## the gas-phase reaction AlH2Cl → AlCl + H2
r²SCAN-D4//PBE0-D3(BJ) results
remark: the same calculation in ωB97M-V missed its lab check on main-group barriers; the program warned about an electronic state
ΔH‡ at 298 K for one step: 296.3 kJ mol⁻¹

## the gas-phase reaction WF5 + SiH4 → WHF4 + SiH3F
r²SCAN-D4//PBE0-D3(BJ) results
remark: not checked against measurements
Δ‡H (one step, 298 K, from separated reactants): 27.5 kJ mol⁻¹

## gas-phase abstraction Ni(acac)2 + Cl → Ni(CH3C(O)CHC(CH2)O)(acac) + HCl, acac: acetylacetonate
PW6B95-D3(BJ)//ωB97X-D3(BJ) results
remark: the same calculation in ωB97M-V missed its lab check on activation energies; a ground state's spin is unsure
298 K activation enthalpy along the spin-quartet route from the free reactants: -28.1 kJ mol⁻¹

## vapor-phase conversion of GaF3 and SiH3 into GaF2 and SiH3F by an abstraction mechanism
PBE0-D3(BJ)//ωB97X-D3(BJ) results
remark: the same calculation in ωB97M-V missed its lab check on activation energies
enthalpy barrier at 298 K with respect to the free reactants on the doublet potential energy surface: -45.9 kJ mol⁻¹

## gas-phase reaction SnH3(OMe) → SnH4 + HCHO
CCSD(T)//PBE0-D3(BJ) results
remark: not checked against measurements
enthalpy of activation, ΔH‡, at T = 298 K for one step: 232.2 kJ mol⁻¹

## gas-phase reaction GaH2(SiH3) → GaH + SiH4
PBE0-D3(BJ) results
remark: not checked against measurements
enthalpy of activation, ΔH‡, at T = 298 K for one step: 146.2 kJ mol⁻¹
molar entropy of activation for one step at 298 K and 1 bar: -16 J/(mol K)

## gas-phase proton-transfer reaction WCl5 + CH3OH → W(CH3O)Cl4 + HCl
PBE0-D3(BJ)//ωB97X-D3(BJ) results
remark: the same calculation in ωB97M-V missed its lab check on activation energies; strong spin-orbit coupling is left out
enthalpy barrier at 298 K with respect to the free reactants on the doublet potential energy surface: -13.7 kJ mol⁻¹

## gas-phase abstraction Al(CH3CH(CH3)O)(CH3)2 + CH3 → Al(CH3CH(CH2)O)(CH3)2 + CH4
PW6B95-D3(BJ)//ωB97X-D3(BJ) results
remark: the same calculation in ωB97M-V missed its lab check on activation energies
enthalpy barrier at 298 K with respect to the free reactants on the doublet potential energy surface: 40.5 kJ mol⁻¹

## gas-phase ligand exchange Mo(N(CH3)2)4 + SiH2Cl2 → Mo(N(CH3)2)3Cl + SiH2ClN(CH3)2
PBE0-D3(BJ)//ωB97X-D3(BJ) results
remark: not checked against measurements
ΔH‡(298 K) relative to separated reactants on the singlet surface: 26.2 kJ mol⁻¹

## gas-phase protolysis CoCp(CO)2 + HCl → CoCl(CO)2 + CpH
CCSD(T)//ωB97X-D3(BJ) results
remark: the same calculation in ωB97M-V missed its lab check on activation energies; its basis overbinds saddles with such heavy atoms, so the barrier is probably too low
ΔH‡(298 K) relative to separated reactants on the singlet surface: 128.8 kJ mol⁻¹

## gas-phase ligand exchange Si(CH3)3(N(CH3)2) + Si2H6 → SiH(CH3)3 + CH3N(CH3)SiH2SiH3
r²SCAN-D4//ωB97X-D3(BJ) results
remark: not checked against measurements
ΔH‡(298 K) relative to separated reactants on the singlet surface: 113.2 kJ mol⁻¹

## ligand-exchange pathway from Pt(CH3)2(CO)2 + SiH2Cl2 to Pt(CH3)Cl(CO)2 + SiH2ClCH3 in the gas phase
PBE0-D3(BJ)//ωB97X-D3(BJ) results
remark: not checked against measurements; part of the path wasn't followed, so the barrier may be higher
ΔH‡(298 K) relative to separated reactants on the singlet surface: 159.5 kJ mol⁻¹

## gas-phase protolysis Ru(EtCp)2 + CH3OH → Ru(CH3O)(EtCp) + EtCpH, EtCpH: 1-ethylcyclopentadiene
ωB97M-V//ωB97X-D3(BJ) results
remark: this method missed its lab check on activation energies; the saddle lies below the separated products
ΔH‡(298 K) relative to separated reactants on the singlet surface: 196.5 kJ mol⁻¹

## gas-phase reaction Al(MeCp)(CH3)2 → AlH(CH3)2 + cyclo[C(CH2)CHCHCHCH]
RPBE//PBE0-D3(BJ) results
remark: the same calculation in ωB97M-V missed its lab check on main-group barriers; a bond opens before this saddle, over an unknown barrier
ΔH‡ at 298 K for one step: 153.5 kJ mol⁻¹

## vapor-phase conversion of HfF4 and CH3 into HfF3 and CH3F by an abstraction mechanism
CCSD(T)//ωB97X-D3(BJ) results
remark: the same calculation in ωB97M-V missed its lab check on activation energies; strong spin-orbit coupling is left out; its basis overbinds saddles with such heavy atoms, so the barrier is probably too low
enthalpy barrier at 298 K with respect to the free reactants on the doublet potential energy surface: 226.4 kJ mol⁻¹

## gas-phase ligand exchange Ru(C2H5)Cp(CO)2 + AlH3 → RuHCp(CO)2 + AlH2(C2H5)
PBE0-D3(BJ)//ωB97X-D3(BJ) results
remark: not checked against measurements
ΔH‡(298 K) relative to separated reactants on the singlet surface: 89.4 kJ mol⁻¹

## gas-phase reaction InH2Cl → InH + HCl
PBE0-D3(BJ) results
remark: not checked against measurements
enthalpy of activation, ΔH‡, at T = 298 K for one step: 170.1 kJ mol⁻¹
molar entropy of activation for one step at 298 K and 1 bar: 7 J/(mol K)

## gas-phase reaction Sn(OtBu)2 → Sn(OH)(OtBu) + Me2C=CH2
r²SCAN-D4//PBE0-D3(BJ) results
remark: not checked against measurements
enthalpy of activation, ΔH‡, at T = 298 K for one step: 217.0 kJ mol⁻¹

## gas-phase reaction Hf(CH3O)(MeCp)2(CH3) + B(OH)(OSiH3)2 → Hf(OB(OSiH3)2)(CH3O)(MeCp)(CH3) + MeCpH, second reactant: a molecular model of boron's hydroxyl; surface modeled: silica; MeCpH: 1-methylcyclopentadiene
PW6B95-D3(BJ)//ωB97X-D3(BJ) results
remark: not checked against measurements; part of the path wasn't followed, so the barrier may be higher
ΔH‡(298 K) relative to separated reactants on the singlet surface: 68.1 kJ mol⁻¹

## gas-phase reaction Al(CH3CH(CH2)CH3)2(CH3O) → Al(CH3CH(CH2)CH3)(CH3O)(CH3) + CH3CHCH2
r²SCAN-D4//PBE0-D3(BJ) results
remark: the same calculation in ωB97M-V missed its lab check on main-group barriers
ΔH‡ at 298 K for one step: 135.9 kJ mol⁻¹

## gas-phase reaction SiH3(StBu) → SiH3(SH) + Me2C=CH2
r²SCAN-D4//PBE0-D3(BJ) results
remark: not checked against measurements
enthalpy of activation, ΔH‡, at T = 298 K for one step: 188.6 kJ mol⁻¹

## gas-phase reaction Al(CH3)3 + Si(OCH3)(OSiH3)3 → Al(OSi(OSiH3)3)(CH3)2 + C2H6, second reactant: a molecular model of a methoxy group; surface modeled: silica
r²SCAN-D4//ωB97X-D3(BJ) results
remark: not checked against measurements
ΔH‡(298 K) relative to separated reactants on the singlet surface: 135.6 kJ mol⁻¹

## gas-phase reaction CH3CH2SH + Si(NH2)(OSiH3)3 → NH3 + Si(OSiH3)3(SCH2CH3), second reactant: a molecular model of an amino group on oxide; surface modeled: silicon oxynitride
PW6B95-D3(BJ)//ωB97X-D3(BJ) results
remark: not checked against measurements
ΔH‡(298 K) relative to separated reactants on the singlet surface: 90.7 kJ mol⁻¹

## silylation channel of the gas-phase WF6 + SiH4 reaction leading to W(SiH3)F5 + HF
ωB97M-V//ωB97X-D3(BJ) results
remark: not checked against measurements
ΔH‡(298 K) relative to separated reactants on the singlet surface: 219.9 kJ mol⁻¹